InGaZnO4 [P2/m], Ga on Zn's site next to Zn on Ga's site, with its cations ordered, net spin 1 μB at charge +1 and 0 μB at charge 0, in a metastable form at charge +1 / HISS (remark: such values missed their lab check) / effective phonon energy ħΩ in charge state +1, along the +1/0 configuration coordinate: 26 meV / energy released on relaxing charge state 0 from the equilibrium geometry of charge state +1 to its own: 1.39 eV / dimensionless Huang–Rhys coupling constant S for the defect relaxing in charge state 0 from its charge +1 geometry: 41 / effective phonon energy ħΩ in charge state 0, along the +1/0 configuration coordinate: 30 meV / emission linewidth at 0 K for electron capture by the +1 charge state: 0.53 eV
hafnon (HfO₄Si), scandium at the hafnium position, net magnetization 1 μB (q = 0), 0 μB (q = -1) / DFT-r2SCAN (remark: the same atoms are lower as another defect; depends on the cell's size; such values missed their lab check) / effective phonon energy ħΩ in charge state 0, along the 0/-1 configuration coordinate: 31 meV / energy released on relaxing charge state -1 from the equilibrium geometry of charge state 0 to its own: 0.33 eV / dimensionless Huang–Rhys coupling constant S for the defect relaxing in charge state -1 from its charge 0 geometry: 4.0 / effective phonon energy ħΩ in charge state -1, along the 0/-1 configuration coordinate: 37 meV / emission linewidth at 0 K for electron capture by the 0 charge state: 0.41 eV
m-O₂Zr, barium at the zirconium position, net magnetization 0 μB (q = 0), 1 μB (q = -1) / DFT-HSE06 (remark: one charge is never the lowest (negative U); such values missed their lab check) / effective phonon energy ħΩ in charge state 0, along the 0/-1 configuration coordinate: 56 meV / effective phonon energy ħΩ in charge state -1, along the 0/-1 configuration coordinate: 35 meV
monoclinic HfO₂ [P2₁/c, No. 14], silicon–silicon defect pair (Si_Hf–Si_Hf), net magnetization 1 μB (q = +1), 0 μB (q = 0) / DD-r2SCAN (remark: such values missed their lab check) / effective phonon energy ħΩ in charge state +1, along the +1/0 configuration coordinate: 28 meV / energy released on relaxing charge state 0 from the equilibrium geometry of charge state +1 to its own: 1.86 eV / dimensionless Huang–Rhys coupling constant S for the defect relaxing in charge state 0 from its charge +1 geometry: 52 / effective phonon energy ħΩ in charge state 0, along the +1/0 configuration coordinate: 32 meV / emission linewidth at 0 K for electron capture by the +1 charge state: 0.67 eV
α-quartz SiO2 [P3221], B on Si's site next to Ge on Si's site, net spin 2 μB at charge +1 and 1 μB at charge 0, in a metastable form at charge 0 / HISS (remark: one vibration describes it poorly; such values missed their lab check) / effective phonon energy ħΩ in charge state +1, along the +1/0 configuration coordinate: 77 meV / dimensionless Huang–Rhys coupling constant S for the defect relaxing in charge state 0 from its charge +1 geometry: 54 / effective phonon energy ħΩ in charge state 0, along the +1/0 configuration coordinate: 36 meV / emission linewidth at 0 K for electron capture by the +1 charge state: 0.58 eV
ordered Hf₀.₅Zr₀.₅O₂ [Pc, No. 7], lanthanum at the hafnium position, net magnetization 1 μB (q = 0), 0 μB (q = -1) / DD-r2SCAN (remark: the same atoms are lower as another defect; such values missed their lab check) / effective phonon energy ħΩ in charge state 0, along the 0/-1 configuration coordinate: 28 meV / energy released on relaxing charge state -1 from the equilibrium geometry of charge state 0 to its own: 1.44 eV / dimensionless Huang–Rhys coupling constant S for the defect relaxing in charge state -1 from its charge 0 geometry: 42 / effective phonon energy ħΩ in charge state -1, along the 0/-1 configuration coordinate: 30 meV / emission linewidth at 0 K for electron capture by the 0 charge state: 0.59 eV
wurtzite BeO, lithium at the beryllium position, net magnetization 2 μB (q = +1), 1 μB (q = 0) / DFT-r2SCAN (remark: one charge would lose its carrier to a band; depends on the cell's size; such values missed their lab check) / effective phonon energy ħΩ in charge state +1, along the +1/0 configuration coordinate: 59 meV / energy released on relaxing charge state 0 from the equilibrium geometry of charge state +1 to its own: 0.39 eV / dimensionless Huang–Rhys coupling constant S for the defect relaxing in charge state 0 from its charge +1 geometry: 3.2 / effective phonon energy ħΩ in charge state 0, along the +1/0 configuration coordinate: 52 meV / emission linewidth at 0 K for electron capture by the +1 charge state: 0.52 eV
sphalerite-type CdTe, cadmium monovacancy, net magnetization 0 μB (q = 0), 1 μB (q = -1) / HISS (remark: one charge is never the lowest (negative U); one vibration describes it poorly; such values missed their lab check) / effective phonon energy ħΩ in charge state 0, along the 0/-1 configuration coordinate: 18 meV / dimensionless Huang–Rhys coupling constant S for the defect relaxing in charge state -1 from its charge 0 geometry: 110 / effective phonon energy ħΩ in charge state -1, along the 0/-1 configuration coordinate: 14 meV
rhombohedral AlLaO₃, calcium at the lanthanum position, net magnetization 2 μB (q = +1), 1 μB (q = 0) / DD-r2SCAN (remark: such values missed their lab check) / effective phonon energy ħΩ in charge state +1, along the +1/0 configuration coordinate: 29 meV / energy released on relaxing charge state 0 from the equilibrium geometry of charge state +1 to its own: 1.21 eV / dimensionless Huang–Rhys coupling constant S for the defect relaxing in charge state 0 from its charge +1 geometry: 30 / effective phonon energy ħΩ in charge state 0, along the +1/0 configuration coordinate: 35 meV / emission linewidth at 0 K for electron capture by the +1 charge state: 0.57 eV
monoclinic Ga₂O₃, vacancy–hydrogen defect pair (V_Ga–Hᵢ), Ga site surrounded by 4 O atoms averaging 1.84 Å away, m_tot(q = +1) = 1 μB, m_tot(q = 0) = 2 μB, q = +1 not in its ground-state configuration / DFT-r2SCAN (remark: may be a broken-symmetry spin state; one charge is never the lowest (negative U); the spin is unsure; such values missed their lab check) / effective phonon energy ħΩ in charge state +1, along the +1/0 configuration coordinate: 33 meV / energy released on relaxing charge state 0 from the equilibrium geometry of charge state +1 to its own: 0.90 eV / dimensionless Huang–Rhys coupling constant S for the defect relaxing in charge state 0 from its charge +1 geometry: 20 / effective phonon energy ħΩ in charge state 0, along the +1/0 configuration coordinate: 37 meV / emission linewidth at 0 K for electron capture by the +1 charge state: 0.45 eV
α-SnO [P4/nmm], vacancy of O, net spin 1 μB at charge +1 and 0 μB at charge 0 / DFT-r2SCAN (remark: one charge is never the lowest (negative U); such values missed their lab check) / effective phonon energy ħΩ in charge state +1, along the +1/0 configuration coordinate: 14 meV / energy released on relaxing charge state 0 from the equilibrium geometry of charge state +1 to its own: 0.44 eV / dimensionless Huang–Rhys coupling constant S for the defect relaxing in charge state 0 from its charge +1 geometry: 21 / effective phonon energy ħΩ in charge state 0, along the +1/0 configuration coordinate: 16 meV
zinc-blende SiGe [F-43m], Zn on Si's site, an ordered alloy, net spin 1 μB at charge -1 and 0 μB at charge -2 / DFT-HSE06 (remark: such values missed their lab check) / effective phonon energy ħΩ in charge state -1, along the -1/-2 configuration coordinate: 18 meV / energy released on relaxing charge state -2 from the equilibrium geometry of charge state -1 to its own: 0.15 eV / dimensionless Huang–Rhys coupling constant S for the defect relaxing in charge state -2 from its charge -1 geometry: 6.6 / effective phonon energy ħΩ in charge state -2, along the -1/-2 configuration coordinate: 22 meV / emission linewidth at 0 K for electron capture by the -1 charge state: 0.14 eV
wurtzite AlN [P63mc], Os on Al's site, net spin 2 μB at charge -1 and 3 μB at charge -2 / HISS (remark: such values missed their lab check) / effective phonon energy ħΩ in charge state -1, along the -1/-2 configuration coordinate: 13 meV / energy released on relaxing charge state -2 from the equilibrium geometry of charge state -1 to its own: 1.40 eV / dimensionless Huang–Rhys coupling constant S for the defect relaxing in charge state -2 from its charge -1 geometry: 79 / effective phonon energy ħΩ in charge state -2, along the -1/-2 configuration coordinate: 16 meV